the decomposition of adsorbed RhO(acac) to adsorbed Rh(acac) and an adsorbed O atom on Rh(211) (acac: acetylacetonate) was studied in harmonic transition-state theory on optB88-vdW//rev-vdW-DF2 (remark: the same calculation in rev-vdW-DF2 missed its lab check on barriers), where its log10 of the forward rate constant in s⁻¹ (200 °C) equals 8.2, its log10 of the forward rate constant in s⁻¹ (300 °C) equals 9.0, its log10 of the forward rate constant in s⁻¹ (400 °C) equals 9.6 and its log10 of the backward rate constant in s⁻¹ (300 °C, per site at unit coverages) equals 9.1.

one N2 molecule on free-standing monolayer h-BN with a triangular nine-atom hole (six B and three N) whose 9 rim atoms each carry one H was studied in transition-state theory on RPBE-D3(0) on r2SCAN+rVV10 geometries (remark: not checked against measurements; a lower path may be missing; rough, by a factor of ten or more; no tunnelling), where its log10 of the rate of crossing the barrier through the sheet in s⁻¹ (per opening, from the gas at 1 bar, 25 °C) equals 6.0 and its log10 of the rate of crossing the barrier through the sheet in s⁻¹ (per opening, from the gas at 1 bar, 400 °C) equals 6.6.

Cl_O in a-Ga₂O₃ (charge -1, as a chloride ion, with two electrons trapped near it, with Cl bonded to Ga at 2.30 Å) was studied in r2SCAN (remark: a learned potential made the glass; the ion has left its site, so it's more like an interstitial near a neutral vacancy), where its highest harmonic wavenumber of the defect's atoms, with the host held equals 292 cm-1 and its Bader charge of that Cl equals -0.65 e.

Within r2SCAN-D4//ωB97X-D3(BJ), BOI → BI + O (gas phase) (remark: not checked against measurements) is found to have a bond dissociation energy at 0 K of 8.63 eV.

electron-impact ion-pair formation from gas-phase W(CO)₃(N₂) producing W(CO)₃⁻ and N₂⁺ was studied in r2SCAN-D4//ωB97X-D3(BJ) (remark: not checked against measurements), where its thermochemical threshold energy at 0 K equals 14.91 eV.

Within ωB97X-D3(BJ), gaseous BBr3(py)⁺ (doublet, cation of: tribromo(pyridine)boron) is found to have a zero-point energy of 2.707 eV.

Within ωB97M-V//ωB97X-D3(BJ), gaseous SiF3(OtBu) (name: (tert-butoxy)trifluorosilane) is found to have a C 2p share of the extra electron's orbital in the fragmented anion of 71 %, a H 1s share of the extra electron's orbital in the fragmented anion of 26 % and a root-mean-square radius of the extra electron's orbital in the fragmented anion of 1.6 Å.

An O atom (bonded to 2 Ga and 1 Zn; 3.70 Å from the defect) at an O vacancy holding one H (charge +1; as H on metal; the missing O was bonded to 1 Ga and 3 Zn; nearest metals Ga at 1.9 Å, Zn at 2.1 Å, Zn at 2.7 Å, Zn at 3.3 Å and Zn at 3.4 Å) in InGaZnO₄ in a low-density amorphous state at 5.53 g/cm³ was studied in r2SCAN (remark: not checked against measurements; a learned potential made the glass; without the cell's charged background, about 0.2 eV higher per unit of positive charge; with the core hole its sign may differ), where its initial-state O 1s binding-energy shift (relative to its element's mean in the defect-free film) equals 0.31 eV and its initial-state O 1s binding-energy shift (relative to the same atom without the defect) equals 0.00 eV.

The reaction CH3* + H* → CH4(g) (recombinative desorption) at the two atoms of one dimer (Ge-CH3 and Ge-H) on otherwise Cl-terminated Si(001)-(2×1) (2.36 nm² cell) was studied in r2SCAN+rVV10 (remark: this method missed its lab check on barriers), where its activation barrier equals 2.40 eV and its reverse barrier (from the adsorbed products) equals 1.35 eV.

Within ωB97M-V/SMD//B3LYP-D4, the aqueous cleavage of the Ge-S bond of Ge(OH)3-SGeH3 (a cluster model of sulfur-passivated germanium) by acid hydrolysis with H3O⁺ (3 further explicit waters, etchant at 1 mol/L, associative path) (remark: this method missed its lab check; probably too high, as the hydronium must stay beside the bond) is found to have an electronic energy of the reactant complex relative to the separated reactants of -43.0 kJ/mol, an electronic energy of the first transition state relative to the separated reactants (Ge-O forms and 2 H transfers) of 37.9 kJ/mol, an electronic energy of the intermediate relative to the separated reactants (adduct) of 20.6 kJ/mol, an electronic energy of the second transition state relative to the separated reactants (Ge-S breaks and H transfer) of 31.5 kJ/mol and an electronic energy of the product complex relative to the separated reactants of -9.4 kJ/mol.

gaseous Re(O)Me⁻ (quartet, anion of: methyloxorhenium) was studied in B2GP-PLYP-D3(BJ)//ωB97X-D3(BJ) (remark: a ground state's spin is unsure), where its electronic energy of the doublet relative to the quartet equals -0.04 eV.

Within HSE06 on r2SCAN geometries, Co migration by the interstitial mechanism in ZrB2 (P6/mmm) (remark: not checked against measurements; a hybrid on so coarse a k-mesh is unreliable in a metal) is found to have a migration barrier (within the (001) plane) of 1.50 eV.

Within DD-RSH-CAM, an In(Zn) center in zinc selenide is found to have a distance from the In atom to its nearest neighbour, Se (charge -1) of 2.72 Å and a displacement of the In atom from the lattice site (charge -1) of 1.37 Å.

Within PBEsol ΔSCF on r2SCAN geometries, the mean line of the regular O atoms 3 to 5.5 Å from the metal in the monoclinic HfO2(001) in a stack of monoclinic HfO2(001) between Ti3AlC(001) electrodes (remark: one small model of the interface; the oxide's binding energies are probably too high) is found to have a core-level O 1s binding energy (from the Fermi level, calibrated to one measured line) of 531.76 eV.

the gas-phase reaction Al(C2H5)2Br → Al(C2H5)Br + C2H5 was studied in a collision-limit estimate on ωB97M-V//PBE0-D3(BJ) with Lindemann falloff (remark: not checked against measurements), where its log10 of an upper bound on the rate constant in s⁻¹ (300 °C, in 100 Pa of N2) equals -9.4.

A Nᵢ center in gallium nitride (net spin 1 μB at charge +2 and 2 μB at charge +1) was studied in HSE06 + one-dimensional multiphonon theory (remark: such values missed their lab check badly, and real capture can be far faster), where its direct multiphonon capture cross-section at 300 K (hole capture at charge +1) equals 5.7e-19 cm², its direct multiphonon capture cross-section at 150 K (hole capture at charge +1) equals 3.3e-20 cm², its direct multiphonon capture cross-section at 450 K (hole capture at charge +1) equals 2.3e-18 cm², its direct multiphonon capture coefficient at 300 K (hole capture at charge +1) equals 5.8e-12 cm³/s and its activation energy of the capture cross-section near 300 K (hole capture at charge +1) equals 0.10 eV.

bond scission in CH₂C(C)CH* to give CH₂CC* and CH* on Ru(0001) with a pre-existing CN adlayer of density 3.9 nm⁻² (1.02 nm² cell) was studied in optB88-vdW//rev-vdW-DF2 (remark: not checked against measurements; the layer rearranges into a higher form than its reference, and a lower one may exist), where its reaction energy (each species adsorbed separately) equals -0.31 eV.

Within transition-state theory on HSE06-D3(BJ)//r2SCAN+rVV10, the reaction O-H* + acetone → O-(acetone·H)* on amorphous SiO₂ surface bearing 4.1 OH groups per nm² (1.45 nm² cell, gas at 10 Pa) (remark: r2SCAN+rVV10 missed its lab check on sticking probabilities; one patch of a glass that a learned potential made; the product can fall back, so it assumes a further step that takes 1 s; the slab has a lower form) is found to have a log10 of the net rate per site in s⁻¹, ignoring competing reactions (150 °C) of -9.6, a log10 of the net rate per site in s⁻¹, ignoring competing reactions (250 °C) of -10.3, a log10 of the net rate per site in s⁻¹, ignoring competing reactions (350 °C) of -11.0 and a log10 of the net rate per site in s⁻¹, ignoring competing reactions (450 °C) of -11.4.

Within DD-RSH-CAM, a Taᵢ center in zinc-blende boron phosphide (F4̄3m, #216) (remark: a lower state may be missing; a charge may not be stable; this method missed its lab check) is found to have a highest stable charge of 2 e.

SiH₂CH₂CHCH₂* ⟶ SiHCH₂CHCH₂* + H* at the Ni-terminated (100) facet of δ-phase Ni₂Si (lattice constants b < a < c) was studied in optB88-vdW//rev-vdW-DF2 (remark: the same calculation in rev-vdW-DF2 missed its lab check), where its activation barrier from the adsorbed reactant equals 0.43 eV.

An O atom (bonded to 4 In at 2.06 to 2.26 Å) in amorphous In₂O₃ (a-In₂O₃) (defect-free, quenched sample 2) was studied in LAK on r2SCAN geometries (remark: such values missed their lab check; a learned potential made the glass), where its quadrupole coupling C_Q of ¹⁷O equals -3.22 MHz.

Within r2SCAN-D4//ωB97X-D3(BJ), the gas-phase dissociative ionization e⁻ + Ge(SiH3)4 → Ge(SiH3)3⁺ + SiH3 + 2 e⁻ (remark: not checked against measurements) is found to have a thermochemical threshold energy at 0 K of 10.01 eV.

Within r2SCAN, an O atom (neighbours Ga at 1.85 Å (which has 3 O), Ga at 1.86 Å (4 O), Zn at 1.90 Å (4 O); 2.89 Å from the defect) at an O vacancy (charge +1; the missing O was bonded to 2 Ga and 1 Zn; nearest metals Ga at 1.6 Å, Zn at 2.0 Å, Ga at 2.5 Å, Zn at 2.9 Å and Ga at 3.1 Å) in amorphous ternary oxide containing gallium and zinc in a mole ratio of 2 to 1 (remark: a learned potential made the glass; this form is never the stable one in HSE06) is found to have a net s spin on the atom (in its PAW sphere) of 0.005 electrons and a net p spin on the atom (in its PAW sphere) of 0.042 electrons.

Within r2SCAN-D4//ωB97X-D3(BJ), the Cl-loss channel forming RuBr₃⁻ in DEA to gaseous RuClBr₃ (remark: not checked against measurements) is found to have a thermochemical threshold energy at 0 K of -0.74 eV.

Within PBEsol, rocksalt-structured GaN with substitutional Zr (18.8% of cation sites) and charge-compensating cation vacancies (6.25% of cation sites) (stress-free, one quasi-random Ga36Zr9N48 cell) (remark: not checked against measurements) is found to have a lattice constant a of 4.324 Å.

Within DD-RSH-CAM, Ge on As's site in zinc-blende AlAs (F-43m) (remark: this method missed its lab check) is found to have a highest stable charge of 1 e and a lowest stable charge of -1 e.

acid-assisted (H₃O⁺) Si–N bond breaking by H2O at Si(OH)₂-NH in the Si3N4 model ring Si(OH)₂NH(SiH₂NH) in aqueous medium (3 further explicit waters, etchant at 1 mol/L, associative path) was studied in ωB97M-V/C-PCM//B3LYP-D4 (remark: this method missed its lab check), where its Gibbs energy of the reactant complex relative to the separated reactants (25 °C) equals -9.1 kJ/mol, its Gibbs energy of the first transition state relative to the separated reactants (Si-O forms, 25 °C) equals -0.3 kJ/mol, its Gibbs energy of the first intermediate relative to the separated reactants (adduct, 25 °C) equals -33.6 kJ/mol, its Gibbs energy of the second intermediate relative to the separated reactants (adduct, 25 °C) equals -32.1 kJ/mol and its Gibbs energy of the product complex relative to the separated reactants (25 °C) equals -120.1 kJ/mol.

Within HSE06 (partly with r2SCAN force constants) + T-matrix and Boltzmann transport, Mo on Al's site in wurtzite AlN (P63mc) (charge +1, 2 unpaired electrons, no free-carrier scattering, 1e20 defects/cm³, averaged over directions) (remark: the same calculation in r2SCAN missed its lab check on dopants that give free carriers; leaves out scattering by the defect's spin or reorientation) is found to have a lattice thermal conductivity at 300 K (with only the defect's mass change) of 157 W/(m K).

Within r2SCAN-D4//ωB97X-D3(BJ), the gas-phase dissociative electron attachment e⁻ + SiH2Et → SiH2⁻ + C2H5 (remark: not checked against measurements) is found to have a thermochemical threshold energy at 0 K of 1.34 eV.

Within HSE06-D3(BJ)//r2SCAN+rVV10, the etch step (*Si)2(*SiH)Si(NH2) + HBr(g) → (*Si)(*SiH)SiBr(NH2) + *SiH (HBr breaking the Si-Si back bond) on NH₂/H-terminated Si(100)-(2×1) (one of each per dimer, all NH₂ on one side of the row) (1.18 nm² cell) (remark: its k-points omit Γ, so the gap may be too wide) is found to have a calculated gap of the thin slab with its surface states (before the step) of 1.96 eV, a highest occupied level of the slab (before the step, relative to vacuum) of -4.82 eV and a lowest unoccupied level of the slab (before the step, relative to vacuum) of -2.86 eV.

An Al(W) center in Al₅W (P6₃22, #182) was studied in r2SCAN + defect scattering theory (remark: not checked against measurements; only the initial slope, as a whole at.% may add far less), where its residual resistivity in the dilute limit (averaged over directions) equals 111 μΩ cm per at.%, its residual resistivity in the dilute limit (along a) equals 91.2 μΩ cm per at.% and its residual resistivity in the dilute limit (along c) equals 151 μΩ cm per at.%.

Within rev-vdW-DF2, scission of SiH₂CH₂CHCH₂* into SiHCH₂CHCH₂* and H* on the (011) face of IrSi terminated by Si (axes b < a < c) (remark: not checked against measurements) is found to have a reaction energy (each species adsorbed separately) of -0.20 eV.